MoNb2S8Zr [#156], neutral Mo on the S site (MoS) (site 4 of 8), 36 atoms per supercell by r²SCAN+rVV10 (remark: doubtful: a label or description may not fit the structure that was computed) → mean outward NN displacement Δr around the defect -0.067 Å, max. displacement of host atoms 0.248 Å
AuNi5Te8 [#119], neutral Te-site vacancy (VTe) (next to 1 Au and 3 Ni), 28 atoms per supercell by r2SCAN meta-GGA → mean outward NN displacement Δr around the defect 0.189 Å, max. displacement of host atoms 0.279 Å
MgHgSeTe [Pmm2], neutral Mg vacancy, 32-atom cell by r2SCAN meta-GGA → mean outward NN displacement Δr around the defect -0.208 Å, max. displacement of host atoms 0.326 Å
BiOS [#139], neutral Bi-site vacancy (VBi), 30 atoms per supercell by r2SCAN meta-GGA → mean outward NN displacement Δr around the defect 0.232 Å, max. displacement of host atoms 0.246 Å
InMg9Sn2 [#123], neutral In on the Sn site (InSn), 24 atoms per supercell by r2SCAN meta-GGA → mean outward NN displacement Δr around the defect -0.008 Å, max. displacement of host atoms 0.025 Å
As4Ga3In5P4 [#160], neutral P-site vacancy (VP) (site 1 of 4), 48 atoms per supercell by r2SCAN meta-GGA → mean outward NN displacement Δr around the defect -0.288 Å, max. displacement of host atoms 0.363 Å
La2Ni4AlP3 [P-4m2], neutral Al-on-P antisite (4-fold site), 30-atom cell by r2SCAN meta-GGA → mean outward NN displacement Δr around the defect 0.119 Å, max. displacement of host atoms 0.120 Å
GeRb2Zn [#63], neutral Zn on the Ge site (ZnGe), 32 atoms per supercell by r2SCAN meta-GGA → mean outward NN displacement Δr around the defect -0.075 Å, max. displacement of host atoms 0.283 Å